Relaxed structures from a DFT study of interstitial O near the interface of Al2O3 on As-terminated In0.5Ga0.5As(001)

They can include metastable forms and reference structures, such as a clean host or a free molecule. Learned potentials proposed many of the starting structures, and made any amorphous part.

A periodic cell (Al116As112Ga48H8In48O163), relaxed in HSE06:
495
Lattice="11.849 11.7451 0 -11.849 11.7451 0 -0.5169 -0.4714 31.2563" pbc="T T T"
As 4.151 4.736 0.197
As -10.926 12.475 0.214
As 0.929 12.481 0.222
As -3.914 13.815 0.235
As 7.944 13.814 0.237
As 4.155 16.482 0.198
As -3.732 7.735 0.27
As -3.732 19.489 0.267
As -1.205 4.838 0.391
H 5.252 5.77 0.385
As -1.2 16.598 0.391
H 5.256 17.516 0.382
As 0.66 6.504 0.486
As 0.666 18.263 0.478
As -8.406 9.352 0.626
As 3.458 9.364 0.633
As -2.255 9.693 0.643
As 9.598 9.698 0.638
In -0.05 2.755 1.547
In -6.075 8.721 1.524
In 5.787 8.73 1.541
In -0.048 14.513 1.543
Ga -9.197 11.483 1.603
Ga 2.66 11.49 1.608
Ga -3.335 11.754 1.739
Ga 8.527 11.753 1.748
In -6.131 14.705 1.662
In 5.727 14.703 1.663
Ga 2.622 5.731 1.893
Ga -2.844 5.931 1.87
In -0.156 8.613 1.874
Ga 2.625 17.488 1.885
Ga -2.846 17.687 1.866
In -0.152 20.369 1.867
As -7.742 13.078 2.998
As 4.122 13.077 3.006
As -4.469 4.41 3.117
As 10.088 13.141 3.108
As -1.775 13.156 3.089
As -4.478 16.167 3.106
As 4.181 7.21 3.174
As -4.637 10.184 3.175
As 7.244 10.181 3.197
As 4.191 18.949 3.177
As 1.413 4.118 3.276
As 1.388 10.141 3.294
As 1.412 15.886 3.268
As 1.393 21.883 3.297
As -1.711 7.299 3.51
As -1.708 19.055 3.502
In -0.275 11.636 4.636
In -6.213 11.678 4.623
In 5.659 11.676 4.631
Ga -3.169 14.59 4.578
Ga 8.692 14.576 4.591
In 5.707 5.736 4.684
Ga 2.796 8.651 4.681
Ga -3.243 8.762 4.73
In 11.588 11.622 4.662
Ga -9.008 14.48 4.679
Ga 2.848 14.506 4.655
In 5.714 17.47 4.692
Ga 2.802 20.388 4.681
In -0.131 5.643 4.756
Ga 8.644 8.764 4.767
In -0.131 17.409 4.754
As -7.721 10.164 6.139
As -1.874 10.221 6.143
As 4.131 10.172 6.136
As -10.429 13.034 6.125
As -4.562 13.124 6.063
As 1.4 13.083 6.079
As 7.321 13.101 6.086
As -1.835 16.012 6.142
As -1.815 4.239 6.162
As 4.162 4.227 6.16
As -4.561 7.223 6.165
As 1.447 7.175 6.165
As 7.27 7.241 6.16
As 10.044 10.19 6.203
As 4.178 15.954 6.169
As 1.45 18.925 6.172
In -0.279 8.642 7.495
In -0.171 2.774 7.594
Ga 2.781 5.698 7.628
Ga -3.162 5.754 7.626
In -6.133 8.704 7.635
Ga -9.087 11.589 7.64
Ga -3.225 11.68 7.595
Ga 2.782 11.673 7.568
Ga 8.675 11.658 7.619
In -6.102 14.536 7.645
In -0.187 14.557 7.573
Ga 2.794 17.446 7.616
Ga -3.187 17.519 7.612
In -0.183 20.405 7.614
In 5.713 8.721 7.651
In 5.772 14.514 7.656
As 1.068 10.441 8.835
As -1.906 13.209 9.022
As 1.409 4.246 9.082
As -4.516 4.284 9.109
As -1.78 7.211 9.1
As 4.132 7.186 9.075
As -10.444 10.12 9.108
As -4.524 10.178 9.086
As 7.341 10.171 9.097
As 4.163 13.044 9.122
As -7.699 13.056 9.108
As 10.071 13.083 9.078
As 1.404 16.001 9.075
As -4.568 16.078 9.1
As 4.138 18.929 9.072
As -1.801 18.956 9.094
O 1.65 9.6 10.264
Ga -3.121 2.813 10.546
In -0.362 11.795 10.53
Ga 2.777 14.542 10.547
Ga -3.195 14.632 10.542
In -0.225 17.445 10.546
In -0.195 -0.137 10.555
Ga 2.787 2.797 10.563
In -0.196 5.699 10.561
In 5.681 5.753 10.602
Ga -3.147 8.717 10.563
Ga 8.696 8.7 10.584
In -6.094 11.611 10.606
In 5.766 11.582 10.625
In 5.705 17.481 10.577
Ga 2.771 20.362 10.557
Ga 2.919 8.422 10.814
As -4.539 7.223 12.006
As -7.665 10.054 12.002
As -1.744 10.169 12.031
As -10.467 13.115 12.008
As -4.477 13.133 12.029
As 1.389 13.09 11.986
As 7.369 13.133 12.034
As 1.365 18.9 12.011
As -4.538 18.955 12.037
As -1.761 4.211 12.06
As 4.145 4.222 12.092
As 1.405 7.005 12.145
As 4.293 10.01 12.101
As 10.082 10.165 12.059
As -1.764 15.953 12.062
As 4.131 15.989 12.061
Ga 2.807 11.543 13.31
Ga -9.053 11.584 13.33
Ga -3.187 5.71 13.418
Ga -3.179 17.445 13.434
In -0.14 8.644 13.471
Ga -3.072 11.705 13.492
Ga 8.766 11.717 13.513
Ga 2.679 17.411 13.501
In -0.182 20.393 13.508
In -0.164 2.781 13.616
Ga 2.695 5.554 13.616
In -6.092 8.637 13.589
In -0.147 14.515 13.598
In -6.038 14.558 13.57
In 5.794 14.577 13.555
In 5.827 8.61 13.694
As -10.424 10.234 14.831
As 1.441 10.22 14.831
As -7.699 12.985 14.818
As 4.14 12.987 14.791
As -1.856 7.154 14.855
As -4.436 10.255 14.895
As -1.864 18.89 14.888
As 4.02 18.87 14.94
As 4.038 7.085 14.984
As 7.448 10.265 14.959
As -4.537 4.41 15.056
As -1.699 13.071 15.146
As 1.392 15.978 15.145
As -4.528 16.142 15.074
As -1.709 1.332 15.165
As 1.381 4.17 15.228
Ga -3.055 8.765 16.31
Ga 2.861 8.836 16.303
Ga -8.993 8.858 16.294
Ga 8.819 8.769 16.361
In -6.206 11.531 16.378
In 5.621 11.544 16.381
Ga 2.791 14.261 16.423
Ga -3.147 2.931 16.475
In -0.329 5.789 16.483
Ga -9.058 14.211 16.477
Ga -3.128 14.662 16.476
In -0.312 17.525 16.486
In 5.538 5.69 16.616
In -11.926 11.498 16.63
In -0.07 11.5 16.612
In 5.521 17.464 16.572
As -5.265 7.97 17.513
As 0.743 7.975 17.507
As 6.589 7.964 17.526
As 0.76 19.713 17.51
H -3.401 12.057 17.739
H 8.42 12.079 17.741
As -9.71 12.256 17.822
As 2.137 12.307 17.789
As -4.509 13.092 17.769
As 7.313 13.116 17.769
As -7.263 15.219 17.803
As 4.575 15.261 17.764
As -1.2 9.462 17.918
As -7.155 9.59 17.871
As 4.698 9.586 17.875
As -1.174 21.198 17.959
As -1.86 4.513 18.251
As -1.851 16.252 18.253
H 1.05 7.671 18.959
H 1.096 19.408 18.955
Al 3.016 15.701 19.446
Al 3.011 3.957 19.454
O -2.236 11.508 19.749
O 9.603 11.513 19.74
O 1.412 4.667 19.757
O -4.965 5.906 19.832
O 1.416 16.41 19.758
O -4.963 17.647 19.837
Al -0.163 3.751 19.866
Al 6.922 7.849 19.918
Al -4.928 7.85 19.908
Al -0.157 15.493 19.869
O -0.002 1.963 19.963
Al -3.211 5.717 19.977
O 0.004 13.707 19.967
Al -3.208 17.46 19.978
Al -10.28 12.796 20.095
Al 1.576 12.795 20.081
O -4.901 9.622 20.19
O 6.947 9.62 20.199
Al -4.369 13.487 20.195
Al 7.468 13.493 20.193
O -7.312 12.111 20.313
O 4.524 12.103 20.319
O -3.071 7.491 20.402
O -3.07 19.234 20.404
Al -1.447 1.056 20.501
O -2.714 2.34 20.523
Al -3.51 10.675 20.518
Al 8.334 10.679 20.517
Al -1.437 12.798 20.507
O -2.704 14.082 20.527
O 3.827 5.173 20.566
Al -6.214 10.831 20.62
Al 5.628 10.825 20.619
O 3.829 16.915 20.564
Al -7.332 13.729 20.737
O -9.103 14.247 20.673
O 2.753 14.246 20.66
O -5.727 14.544 20.71
O 6.103 14.543 20.712
Al 4.507 13.714 20.761
Al -6.368 5.755 20.88
Al 5.482 5.752 20.884
O 7.126 11.916 20.946
Al 2.136 5.846 21.049
O -4.713 11.914 20.953
Al 2.139 17.589 21.047
O -6.391 7.52 21.09
O 5.458 7.517 21.096
O -10.725 11.632 21.299
O 1.13 11.623 21.281
O 2.637 7.524 21.41
O 2.64 19.269 21.407
O -0.696 3.866 21.592
O -3.1 4.962 21.605
O 0.398 6.386 21.606
O -0.691 15.611 21.596
O -3.095 16.706 21.606
O 0.4 18.132 21.603
Al -2.009 8.251 21.664
Al -2.008 19.999 21.663
O -0.308 8.886 21.849
O -2.712 9.88 21.881
O 9.139 9.884 21.877
O -0.308 20.632 21.852
Al -2.508 3.326 22.016
Al -7.702 8.327 22.008
Al 4.145 8.324 22.011
O -7.11 10.044 22.011
O 4.736 10.041 22.015
Al -2.502 15.071 22.019
O -1.353 0.748 22.28
O -1.343 12.489 22.285
O -5.601 5.131 22.406
Al 1.084 7.852 22.391
Al 0.644 10.4 22.369
O -5.597 16.874 22.409
Al 1.087 19.599 22.386
Al 0.641 22.145 22.375
O 1.999 4.761 22.499
O -7.418 14.406 22.488
O 4.423 14.402 22.499
Al -5.657 15.072 22.46
Al 6.186 15.076 22.462
O 2.001 16.511 22.503
Al 0.202 4.982 22.632
O 7.8 14.3 22.647
Al 0.202 16.732 22.633
Al 2.722 3.188 22.709
O -4.041 14.299 22.652
Al 2.722 14.944 22.729
Al -3.919 5.895 22.92
Al -3.916 17.639 22.92
O -2.578 7.171 22.987
O -9.919 9.4 23.028
O 1.927 9.398 23.032
O -2.578 18.919 22.986
Al -2.114 10.854 23.225
Al 9.732 10.859 23.223
Al -0.427 1.85 23.325
O 1.247 2.431 23.293
Al -0.423 13.596 23.329
O 1.25 14.175 23.299
Al -7.052 10.983 23.576
Al 4.795 10.981 23.578
O -1.739 3.002 23.671
O -7.743 7.728 23.713
O 4.105 7.726 23.716
O -1.734 14.748 23.674
O -0.441 10.726 23.823
O -5.95 12.494 23.755
O 5.896 12.494 23.755
O -0.445 22.478 23.824
O -3.376 11.769 24.019
O 8.469 11.771 24.017
Al -4.371 13.23 24.019
Al 7.474 13.232 24.018
O 1.242 7.294 24.088
O -8.305 12.263 24.11
O 3.542 12.261 24.115
O 1.242 19.043 24.083
O -4.762 7.04 24.243
O -4.761 18.785 24.243
O -0.397 5.17 24.317
O -5.722 14.899 24.312
O 6.124 14.9 24.313
O -0.395 16.918 24.319
O -3.525 4.855 24.382
O -5.719 10.007 24.367
O 6.128 10.007 24.368
Al -7.207 13.691 24.427
Al 4.641 13.688 24.433
O -3.522 16.601 24.383
O -2.806 9.437 24.522
O 9.041 9.44 24.519
O 3.23 3.295 24.6
Al -3.046 7.716 24.624
Al -9.266 8.572 24.552
Al 2.581 8.568 24.557
O 3.229 15.041 24.608
Al -3.047 19.464 24.622
Al -6.461 7.183 24.782
Al 5.388 7.181 24.783
O -8.083 9.973 24.843
O 3.765 9.97 24.846
Al -1.882 4.29 24.895
Al -1.88 16.036 24.897
O -0.012 1.403 24.998
Al -4.141 10.448 24.954
Al 7.706 10.45 24.953
O -0.01 13.14 24.998
Al -5.169 4.643 25.094
Al -5.167 16.388 25.091
Al 1.542 2.395 25.19
Al 1.541 14.133 25.199
O 5.108 5.476 25.255
Al 0.827 6.08 25.321
O 5.107 17.223 25.256
Al 0.823 17.837 25.318
Al -11.971 11.469 25.396
Al -0.122 11.462 25.397
Al 3.026 11.449 25.667
Al -8.823 11.453 25.662
Al 3.597 4.608 25.795
O -3.946 13.414 25.808
O 7.901 13.416 25.808
Al 3.596 16.355 25.8
O 2.485 5.903 25.939
O -10.488 10.744 25.931
O 1.361 10.743 25.938
O 2.478 17.646 25.938
O -2.27 6.983 25.957
Al -6.532 9.846 25.985
Al 5.317 9.844 25.986
O -2.27 18.731 25.953
O 1.001 3.69 26.223
O 0.996 15.422 26.232
O -6.524 8.089 26.312
O 5.326 8.087 26.313
O 2.231 8.437 26.312
O -9.384 13.05 26.27
O 2.467 13.046 26.277
O -6.907 13.725 26.253
O 4.944 13.723 26.257
O 2.23 20.181 26.306
O -1.981 3.454 26.445
O -1.982 15.198 26.446
O -1.514 11.798 26.484
O 10.335 11.8 26.482
Al -2.323 1.671 26.604
O -4.742 10.247 26.589
O 7.107 10.248 26.589
Al -2.323 13.415 26.605
Al -5.292 14.091 26.747
O -5.028 15.852 26.741
O 6.82 15.852 26.742
Al 6.558 14.09 26.751
O 0.306 6.704 26.907
O -7.431 11.112 26.868
O 4.42 11.11 26.87
O 0.304 18.452 26.907
Al -1.251 7.548 27.238
Al -1.255 19.297 27.237
O -0.698 9.249 27.264
Al 1.142 9.553 27.338
O -0.699 20.996 27.26
Al 1.142 21.299 27.331
O 3.511 3.855 27.442
O 3.512 15.6 27.444
Al 2.157 6.985 27.467
Al -8.346 13.781 27.524
Al 3.504 13.781 27.529
Al 2.155 18.731 27.465
Al 1.118 3.658 27.961
Al -6.639 7.618 28.046
Al 5.211 7.618 28.047
Al -1.216 10.824 27.986
Al 10.634 10.825 27.983
Al 1.116 15.399 27.969
O 3.839 6.528 28.247
O 3.838 18.273 28.244
Al -2.151 3.711 28.3
Al -5.088 4.849 28.341
Al -4.157 10.02 28.251
Al 7.693 10.019 28.25
Al -2.152 15.456 28.301
Al -5.089 16.593 28.339
O -2.47 1.938 28.37
O -5.258 6.582 28.427
O 6.593 6.582 28.426
O -3.45 8.468 28.386
O 8.402 8.468 28.382
O -11.376 11.123 28.369
O 0.471 11.121 28.376
O -2.471 13.682 28.371
O -4.948 13.773 28.412
O 6.903 13.773 28.415
O 1.857 2.128 28.604
Al -7.094 11.222 28.631
Al 4.757 11.221 28.633
O 1.859 13.872 28.611
O 1.786 20.194 28.645
O -0.486 4.104 28.666
O 1.692 5.287 28.696
O 1.788 8.447 28.651
O -2.799 11.119 28.704
O 9.052 11.119 28.702
O -0.488 15.849 28.669
O 1.691 17.031 28.695
O -3.382 4.915 28.75
O -1.504 6.757 28.825
O -7.138 9.159 28.776
O 4.713 9.158 28.778
O -3.383 16.659 28.751
O -1.507 18.502 28.823
O -7.393 13.084 28.887
O 4.459 13.082 28.891
Al 3.62 4.89 28.962
O -5.299 11.177 29
O 6.552 11.177 29
Al 3.619 16.636 28.963
Al -3.406 6.86 29.095
Al -3.407 18.605 29.093
O -8.863 11.041 29.178
O 2.986 11.041 29.177
Al -3.854 12.554 29.191
Al 7.998 12.553 29.192
O -6.422 15.842 29.204
O 5.429 15.841 29.205
Al -0.078 5.731 29.329
Al -10.29 12.203 29.338
Al 1.56 12.201 29.343
Al -0.079 17.48 29.324
Al -8.783 9.28 29.573
Al 3.069 9.28 29.577
Al -6.178 14.1 29.68
Al 5.674 14.1 29.684
H -2.372 9.438 30.466
H 9.475 9.446 30.46

A periodic cell (Al116As112Ga48H8In48O163, charge -2), relaxed in HSE06:
495
Lattice="11.849 11.7451 0 -11.849 11.7451 0 -0.5169 -0.4714 31.2563" pbc="T T T"
As 4.156 4.706 0.189
As -10.921 12.456 0.212
As 0.933 12.488 0.209
As -3.893 13.804 0.233
As 7.943 13.805 0.235
As 4.155 16.465 0.191
As -3.725 7.738 0.261
As -3.718 19.478 0.267
As -1.193 4.826 0.389
H 5.259 5.738 0.373
As -1.202 16.567 0.387
H 5.256 17.499 0.376
As 0.672 6.494 0.498
As 0.663 18.237 0.482
As -8.387 9.336 0.62
As 3.472 9.365 0.631
As -2.236 9.683 0.645
As 9.61 9.688 0.642
In 5.794 8.702 1.548
In -0.033 2.742 1.552
In -6.059 8.728 1.552
Ga -9.182 11.466 1.599
Ga 2.656 11.488 1.6
In -0.052 14.493 1.567
In -6.11 14.675 1.679
In 5.73 14.689 1.679
Ga -3.31 11.741 1.759
Ga 8.533 11.741 1.764
Ga 2.635 5.705 1.903
Ga -2.842 5.929 1.858
In -0.149 8.597 1.903
Ga 2.626 17.469 1.888
Ga -2.845 17.659 1.867
In -0.145 20.345 1.875
As -7.724 13.041 2.986
As 4.122 13.066 3.009
As -4.462 4.405 3.112
As -1.747 13.118 3.122
As 10.094 13.135 3.11
As -4.471 16.152 3.118
As 4.226 7.171 3.162
As -4.591 10.165 3.202
As 7.246 10.166 3.2
As 4.184 18.942 3.17
As 1.445 4.072 3.275
As 1.398 10.152 3.286
As 1.419 15.868 3.278
As 1.396 21.87 3.29
As -1.715 7.273 3.512
As -1.7 19.027 3.5
Ga 2.837 8.65 4.628
In -6.181 11.669 4.632
In 5.66 11.666 4.644
Ga -3.161 14.562 4.586
Ga 8.706 14.58 4.604
In -0.112 5.612 4.731
In 5.661 5.636 4.735
In -0.28 11.575 4.707
In 11.593 11.607 4.666
Ga -8.915 14.484 4.702
Ga 2.847 14.482 4.676
In 5.71 17.466 4.68
Ga 2.805 20.385 4.686
Ga 8.65 8.736 4.768
Ga -3.174 8.769 4.795
In -0.129 17.385 4.772
As 1.448 7.207 6.039
As -4.578 7.224 6.145
As -7.717 10.162 6.139
As 4.125 10.169 6.141
As -10.412 13.022 6.094
As 1.417 13.05 6.105
As -4.534 13.104 6.088
As 7.325 13.101 6.086
As -4.573 18.947 6.131
As -1.811 4.247 6.171
As 4.038 4.283 6.233
As 10.033 10.184 6.203
As -1.825 15.98 6.161
As 4.178 15.956 6.165
As 1.447 18.923 6.174
As -1.768 10.123 6.269
In -0.168 2.738 7.572
Ga -3.208 5.761 7.622
In -6.127 8.706 7.639
In 5.764 8.731 7.611
Ga -9.089 11.594 7.639
Ga -3.166 11.641 7.586
Ga 2.777 11.65 7.633
Ga 8.669 11.659 7.637
In -0.175 14.519 7.595
In -6.144 14.568 7.563
Ga 2.794 17.446 7.62
Ga -3.19 17.499 7.616
In -0.19 20.405 7.616
In -0.053 8.539 7.745
In 5.771 14.518 7.656
Ga 2.41 6.094 8.007
As 1.387 4.133 9.109
As -4.527 4.277 9.111
As -1.9 7.219 9.095
O 1.264 7.209 9.118
As 4.29 7.211 9.097
As -10.448 10.12 9.109
As -4.529 10.189 9.091
As 7.323 10.199 9.112
As 1.391 10.266 9.084
As -7.681 13.054 9.093
As -1.799 13.09 9.07
As 4.174 13.068 9.125
As 10.062 13.089 9.08
As -4.539 16.009 9.084
As 1.401 16.005 9.079
As 4.137 18.933 9.077
As -1.809 18.956 9.093
Ga 2.42 8.313 10.256
In -0.113 5.828 10.432
Ga -3.139 14.567 10.52
In -0.232 17.448 10.546
In -0.199 -0.128 10.553
Ga -3.112 2.837 10.567
In 5.742 5.712 10.607
Ga -3.195 8.708 10.571
Ga 8.68 8.709 10.573
In -6.1 11.616 10.596
In -0.206 11.659 10.569
Ga -9.056 14.503 10.563
Ga 2.776 14.547 10.554
In 5.704 17.483 10.581
Ga 2.767 20.367 10.56
In 5.698 11.559 10.675
As 4.055 9.968 11.909
As -1.735 4.282 12.007
As -4.567 7.225 12.039
As -7.671 10.062 12.009
As -1.766 10.162 12.049
As -10.474 13.109 12.026
As -4.487 13.141 12.029
As 1.393 13.129 12.033
As 7.355 13.135 12.02
As 1.358 18.905 12.018
As -4.551 18.982 12.045
As 4.114 4.253 12.079
As 10.072 10.174 12.056
As -1.78 15.961 12.06
As 4.126 16 12.075
As 1.333 7.116 12.171
Ga -9.066 11.585 13.338
Ga 2.847 11.558 13.297
Ga -3.184 5.695 13.403
Ga -3.194 17.47 13.426
In 5.686 8.715 13.536
Ga -3.086 11.715 13.488
Ga 8.748 11.735 13.504
In -6.065 14.586 13.546
Ga 2.672 17.421 13.513
In -0.193 20.405 13.505
In -0.196 2.83 13.573
Ga 2.679 5.655 13.581
In -6.114 8.642 13.607
In -0.2 8.672 13.561
In -0.163 14.546 13.608
In 5.796 14.577 13.553
As -10.43 10.234 14.846
As 1.437 10.266 14.848
As -7.708 13 14.814
As 4.139 13.004 14.811
As -1.902 7.147 14.896
As -4.447 10.263 14.905
As 7.396 10.258 14.893
As -1.87 18.896 14.89
As 4.037 7.141 14.973
As 3.999 18.88 14.972
As -1.707 1.353 15.144
As -4.544 4.417 15.061
As -1.71 13.083 15.15
As -4.543 16.158 15.063
As 1.374 4.21 15.185
As 1.384 15.994 15.167
Ga -3.075 8.777 16.334
Ga 8.779 8.789 16.319
Ga -9.014 8.866 16.327
Ga 2.844 8.864 16.311
In -6.222 11.544 16.373
In 5.631 11.546 16.366
Ga -9.074 14.254 16.449
Ga 2.787 14.273 16.434
Ga -3.148 2.934 16.458
In -0.328 5.795 16.483
Ga -3.146 14.673 16.455
In -0.321 17.544 16.496
In 5.528 5.726 16.587
In -11.941 11.522 16.617
In -0.078 11.519 16.624
In 5.521 17.465 16.578
As -5.285 7.98 17.529
As 0.731 7.987 17.519
As 6.582 7.984 17.531
As 0.727 19.737 17.534
H -3.415 12.074 17.733
H 8.434 12.078 17.733
As -9.724 12.297 17.808
As 2.127 12.328 17.808
As -4.524 13.109 17.759
As 7.325 13.113 17.758
As -7.273 15.248 17.787
As 4.578 15.256 17.788
As -1.209 9.476 17.935
As -7.16 9.612 17.895
As 4.701 9.612 17.895
As -1.215 21.225 17.932
As -1.86 4.515 18.257
As -1.859 16.257 18.255
H 1.035 7.673 18.971
H 1.035 19.437 18.986
Al 3.006 3.959 19.447
Al 3.006 15.703 19.449
O 1.408 4.668 19.762
O -4.965 5.901 19.839
O -2.255 11.517 19.753
O 9.593 11.517 19.754
O 1.408 16.413 19.762
O -4.963 17.646 19.839
Al -0.169 3.753 19.867
Al -4.931 7.845 19.914
Al 6.921 7.846 19.916
Al -0.168 15.497 19.869
O -0.006 1.965 19.975
Al -3.209 5.713 19.979
O -0.005 13.711 19.98
Al -3.208 17.459 19.979
Al -10.283 12.797 20.091
Al 1.569 12.802 20.095
O -4.905 9.613 20.205
O 6.945 9.612 20.212
Al -4.377 13.487 20.18
Al 7.47 13.489 20.176
O -7.338 12.113 20.324
O 4.505 12.113 20.328
O -3.075 7.488 20.408
O -3.071 19.232 20.408
Al -1.45 1.058 20.507
O -2.717 2.34 20.531
Al -3.525 10.677 20.521
Al 8.322 10.679 20.523
Al -1.449 12.801 20.508
O -2.716 14.084 20.53
O 3.823 5.171 20.569
Al -6.239 10.821 20.593
Al 5.605 10.817 20.584
O 3.823 16.916 20.571
Al -7.337 13.732 20.737
Al 4.512 13.73 20.745
O -9.108 14.255 20.684
O 2.743 14.259 20.692
O -5.731 14.546 20.709
O 6.116 14.546 20.71
Al -6.37 5.748 20.882
Al 5.479 5.749 20.881
O -4.736 11.914 20.934
O 7.108 11.916 20.928
Al 2.133 5.845 21.049
Al 2.134 17.59 21.05
O -6.395 7.513 21.096
O 5.455 7.512 21.096
O -10.727 11.628 21.295
O 1.123 11.629 21.294
O 2.634 7.525 21.408
O 2.634 19.27 21.408
O -0.697 3.866 21.598
O -3.099 4.962 21.61
O 0.395 6.387 21.608
O -0.698 15.613 21.598
O -3.1 16.706 21.61
O 0.395 18.133 21.607
Al -2.013 8.255 21.663
Al -2.014 20.001 21.665
O -0.311 8.888 21.851
O -2.715 9.884 21.881
O 9.135 9.886 21.882
O -0.312 20.632 21.853
Al -2.508 3.326 22.022
Al -7.706 8.323 22.007
Al 4.144 8.323 22.006
O -7.12 10.041 22.005
O 4.728 10.04 22.003
Al -2.509 15.071 22.022
O -1.352 0.748 22.287
O -1.351 12.491 22.287
O -5.6 5.129 22.411
Al 1.082 7.854 22.388
Al 0.64 10.4 22.373
O -5.601 16.872 22.41
Al 1.082 19.598 22.389
Al 0.639 22.145 22.374
O 1.998 4.764 22.502
O -7.419 14.406 22.49
O 4.432 14.406 22.495
Al -5.659 15.07 22.46
Al 6.192 15.072 22.461
O 1.996 16.51 22.504
Al 0.2 4.983 22.634
Al 0.199 16.73 22.634
Al 2.719 3.187 22.695
O -4.045 14.298 22.657
O 7.805 14.3 22.659
Al 2.719 14.934 22.696
Al -3.918 5.896 22.922
Al -3.92 17.64 22.921
O -2.577 7.174 22.988
O -9.925 9.398 23.032
O 1.924 9.399 23.031
O -2.581 18.919 22.988
Al -2.116 10.861 23.224
Al 9.733 10.863 23.223
Al -0.425 1.853 23.328
O 1.247 2.432 23.291
Al -0.425 13.597 23.327
O 1.248 14.177 23.29
Al -7.054 10.981 23.569
Al 4.796 10.981 23.566
O -1.736 3.004 23.678
O -7.745 7.725 23.712
O 4.103 7.724 23.712
O -1.737 14.747 23.676
O -0.445 10.73 23.825
O -5.954 12.492 23.758
O 5.896 12.492 23.758
O -0.446 22.475 23.826
O -3.382 11.77 24.018
O 8.467 11.771 24.019
Al -4.378 13.232 24.024
Al 7.472 13.232 24.025
O 1.242 7.297 24.084
O -8.308 12.261 24.107
O 3.542 12.261 24.106
O 1.241 19.039 24.085
O -4.761 7.043 24.241
O -4.764 18.785 24.242
O -0.397 5.172 24.319
O -5.725 14.896 24.313
O 6.127 14.896 24.314
O -0.399 16.917 24.318
O -3.524 4.857 24.386
O -5.722 10.003 24.361
O 6.127 10.003 24.359
Al -7.212 13.69 24.428
Al 4.638 13.69 24.426
O -3.526 16.6 24.385
O -2.806 9.439 24.521
O 9.041 9.438 24.521
O 3.229 3.292 24.6
Al -3.045 7.717 24.625
Al -9.268 8.568 24.554
Al 2.581 8.569 24.555
O 3.229 15.038 24.599
Al -3.049 19.462 24.624
Al -6.461 7.179 24.779
Al 5.385 7.177 24.78
O -8.083 9.97 24.84
O 3.765 9.971 24.839
Al -1.881 4.291 24.902
Al -4.145 10.446 24.949
Al 7.703 10.446 24.949
Al -1.883 16.034 24.9
O -0.004 1.398 24.995
O -0.004 13.143 24.995
Al -5.168 4.639 25.094
Al -5.17 16.383 25.093
Al 1.547 2.392 25.189
Al 1.547 14.138 25.187
O 5.106 5.473 25.255
Al 0.826 6.088 25.318
O 5.109 17.219 25.253
Al 0.826 17.827 25.318
Al -11.969 11.467 25.398
Al -0.119 11.467 25.397
Al -8.821 11.45 25.661
Al 3.028 11.451 25.66
Al 3.593 4.604 25.797
O -3.95 13.412 25.813
O 7.9 13.413 25.814
Al 3.596 16.351 25.794
O 2.482 5.901 25.936
O -10.485 10.739 25.929
O 1.364 10.741 25.93
O 2.484 17.647 25.934
O -2.268 6.981 25.954
Al -6.533 9.842 25.981
Al 5.315 9.842 25.979
O -2.27 18.726 25.953
O 1.001 3.683 26.224
O 1.002 15.432 26.219
O -6.525 8.085 26.307
O 5.323 8.085 26.307
O 2.234 8.435 26.309
O -9.381 13.046 26.271
O 2.469 13.048 26.268
O -6.908 13.725 26.255
O 4.942 13.725 26.253
O 2.233 20.18 26.308
O -1.984 15.197 26.449
O -1.983 3.452 26.451
O -1.512 11.802 26.481
O 10.337 11.802 26.483
Al -2.327 1.671 26.612
O -4.743 10.24 26.584
O 7.104 10.241 26.583
Al -2.327 13.415 26.61
O -5.027 15.849 26.741
O 6.821 15.849 26.743
Al -5.295 14.087 26.757
Al 6.554 14.088 26.755
O 0.305 6.712 26.897
O -7.427 11.111 26.863
O 4.421 11.112 26.862
O 0.305 18.453 26.898
Al -1.253 7.548 27.241
Al -1.253 19.293 27.237
O -0.697 9.249 27.261
Al 1.145 9.553 27.335
O -0.699 20.994 27.258
Al 1.144 21.297 27.332
O 3.506 3.853 27.444
O 3.51 15.6 27.441
Al 2.151 6.981 27.47
Al -8.347 13.778 27.529
Al 3.503 13.78 27.525
Al 2.154 18.726 27.467
Al 1.122 3.658 27.962
Al -6.639 7.614 28.043
Al 5.208 7.615 28.043
Al -1.214 10.824 27.983
Al 10.634 10.823 27.983
Al 1.121 15.405 27.957
O 3.838 6.524 28.244
Al -4.153 10.013 28.246
Al 7.693 10.015 28.245
O 3.84 18.269 28.242
Al -2.149 3.707 28.315
Al -5.086 4.85 28.34
Al -2.15 15.452 28.313
Al -5.086 16.596 28.338
O -2.471 1.934 28.377
O -5.256 6.582 28.421
O 6.592 6.584 28.421
O -3.437 8.462 28.368
O 8.408 8.464 28.373
O -11.375 11.12 28.362
O 0.474 11.124 28.364
O -2.469 13.68 28.375
O -4.948 13.767 28.418
O 6.901 13.769 28.417
O 1.858 2.124 28.604
O 1.788 8.448 28.648
Al -7.091 11.218 28.628
Al 4.756 11.218 28.627
O 1.86 13.875 28.598
O 1.786 20.191 28.645
O -0.482 4.098 28.666
O 1.688 5.292 28.691
O -2.798 11.115 28.696
O 9.05 11.116 28.697
O -0.482 15.847 28.661
O -3.38 16.662 28.747
O 1.69 17.037 28.686
O -3.381 4.914 28.75
O -1.498 6.751 28.826
O -7.138 9.156 28.766
O 4.71 9.159 28.767
O -1.5 18.499 28.823
O -7.388 13.08 28.888
O 4.459 13.081 28.886
Al 3.622 4.887 28.969
O -5.298 11.166 28.994
O 6.55 11.171 28.993
Al 3.624 16.633 28.965
Al -3.4 6.861 29.101
Al -3.402 18.607 29.1
O -8.862 11.036 29.168
O 2.984 11.039 29.165
Al -3.854 12.546 29.2
Al 7.993 12.547 29.199
O -6.417 15.84 29.196
O 5.43 15.84 29.199
Al -10.29 12.197 29.342
Al 1.56 12.204 29.338
Al -0.079 17.472 29.335
Al -0.082 5.72 29.352
Al -8.779 9.276 29.573
Al 3.069 9.28 29.578
Al -6.177 14.1 29.694
Al 5.672 14.098 29.692
H -2.339 9.431 30.471
H -2.348 21.181 30.467
